| compound | space group | system | functional | remark | result |
|---|---|---|---|---|---|
| W5Cu | Cmmm | - | r2SCAN meta-GGA | - | density of states N(E) averaged over approximately EF ± 0.4 eV 0.778 states/eV per atom; highest phonon frequency at q = 0 for the cell used in the calculation 207.1 cm^-1 |
| GaAl3N2As2 | Cmm2 | - | BLYP | - | density of states N(E) averaged over approximately EF ± 0.4 eV 0.156 states/eV per atom |
| Hf2NbRh6Zn3 | Immm | -0.75% uniaxial strain along [010] | DFT-LDA | - | density of states N(E) averaged over approximately EF ± 0.4 eV 0.468 states/eV per atom |
| Sr2PdPtBi2 | Pc | - | r2SCAN meta-GGA | - | density of states N(E) averaged over approximately EF ± 0.4 eV 0.416 states/eV per atom |
| NbVW | P-3m1 | - | GGA-PBEsol | - | density of states N(E) averaged over approximately EF ± 0.4 eV 1.078 states/eV per atom; VRH shear modulus G 50.35 GPa; Young's modulus (Voigt–Reuss–Hill average) 140.8 GPa; elastic stiffness c11 294.2 GPa; elastic stiffness c12 189.1 GPa; elastic stiffness c13 203.1 GPa |
| Ti5MoC3N3 | P3m1 | - | r2SCAN meta-GGA | - | density of states N(E) averaged over approximately EF ± 0.4 eV 0.343 states/eV per atom |
| L10-ordered IrMn | - | +2.25% uniaxial strain along [001] | HSE06 hybrid DFT | - | density of states N(E) averaged over approximately EF ± 0.4 eV 0.745 states/eV per atom; degree of spin polarisation around EF -7.61 %; highest phonon frequency at q = 0 for the cell used in the calculation 244.0 cm^-1; largest atomic spin magnetic moment 4.231 Bohr magnetons; E_strain 2.319 meV per atom; tension-positive uniaxial stress 2.291 GPa |
| Ga6N2Sb3As | P1 | - | GGA-PBEsol | - | density of states N(E) averaged over approximately EF ± 0.4 eV 0.129 states/eV per atom; VRH shear modulus G 38.72 GPa; Young's modulus (Voigt–Reuss–Hill average) 98.56 GPa; highest phonon frequency at q = 0 for the cell used in the calculation 583.5 cm^-1; excess enthalpy over a mechanical mixture of Imm2 Ga3NAs2 and Imm2 Ga3NSb2 13.91 meV per atom; Poisson's ratio (Voigt–Reuss–Hill average) 0.273 |
| La3GeSeS | C2 | - | HSE06 hybrid DFT | - | density of states N(E) averaged over approximately EF ± 0.4 eV 0.282 states/eV per atom; excess enthalpy over a mechanical mixture of Immm La3GeSe2 and Immm La3GeS2 4.500 meV per atom |
| Ti6PdPt | Pm-3 | - | optB86b-vdW | - | density of states N(E) averaged over approximately EF ± 0.4 eV 1.300 states/eV per atom; highest phonon frequency at q = 0 for the cell used in the calculation 301.8 cm^-1; excess enthalpy over a mechanical mixture of Pm-3n Ti3Pt and Pm-3n Ti3Pd 1.973 meV per atom |
| Ca2LaN2 | C2/m | - | DFT-LDA | - | density of states N(E) averaged over approximately EF ± 0.4 eV 0.248 states/eV per atom |
| HfV2C2 | Immm | - | WC | - | density of states N(E) averaged over approximately EF ± 0.4 eV 0.393 states/eV per atom |
| Ti3TaNb2Mn3Ru3 | Cmm2 | - | HSE06 hybrid DFT | - | density of states N(E) averaged over approximately EF ± 0.4 eV 0.199 states/eV per atom; excess enthalpy over a mechanical mixture of P4mm TiNbMnRu and P4mm TiTaMnRu 0.25 meV per atom |
| CrCo2Ni2 | C2/m | - | r2SCAN meta-GGA | doubtful | density of states N(E) averaged over approximately EF ± 0.4 eV 1.018 states/eV per atom; degree of spin polarisation around EF -51.97 %; highest phonon frequency at q = 0 for the cell used in the calculation 280.0 cm^-1; largest atomic spin magnetic moment 2.456 Bohr magnetons; excess enthalpy over a mechanical mixture of I4/m CrCo4 and I4/m CrNi4 -12.95 meV per atom |
| Sc3HfCu2 | P4/mmm | - | DFT-LDA | - | density of states N(E) averaged over approximately EF ± 0.4 eV 1.051 states/eV per atom |
| Zr3Sc3Ru2Pd4 | I4/mmm | - | TM | - | density of states N(E) averaged over approximately EF ± 0.4 eV 0.682 states/eV per atom |
| CoPb2 | I4/mcm | - | GGA-PBEsol | - | density of states N(E) averaged over approximately EF ± 0.4 eV 0.910 states/eV per atom; VRH shear modulus G 36.66 GPa; Young's modulus (Voigt–Reuss–Hill average) 96.72 GPa; elastic stiffness c11 160.4 GPa; elastic stiffness c12 50.97 GPa; elastic stiffness c13 57.98 GPa |
| Y2FeZnC | P4/mmm | - | DFT-LDA | - | density of states N(E) averaged over approximately EF ± 0.4 eV 0.494 states/eV per atom |
| NiCu2 | P-3m1 | - | HISS | - | density of states N(E) averaged over approximately EF ± 0.4 eV 0.351 states/eV per atom |
| Hf2TiCoV4Ge4 | Amm2 | at 5 GPa | GGA-PBEsol | - | density of states N(E) averaged over approximately EF ± 0.4 eV 0.725 states/eV per atom |
| Ni3PdGa8 | Pm-3m | - | WC | doubtful | density of states N(E) averaged over approximately EF ± 0.4 eV 0.359 states/eV per atom |
| TiMoTe4 | Pmmn | - | r2SCAN+rVV10 | - | density of states N(E) averaged over approximately EF ± 0.4 eV 0.640 states/eV per atom |
| Sr3CaAg8 | Cm | - | HSE06 hybrid DFT | - | density of states N(E) averaged over approximately EF ± 0.4 eV 0.336 states/eV per atom; excess enthalpy over a mechanical mixture of Imma CaAg2 and Imma SrAg2 4.451 meV per atom |
| EuZn | P4/mmm | - | DFT-LDA | - | density of states N(E) averaged over approximately EF ± 0.4 eV 2.713 states/eV per atom; largest atomic spin magnetic moment 6.710 Bohr magnetons |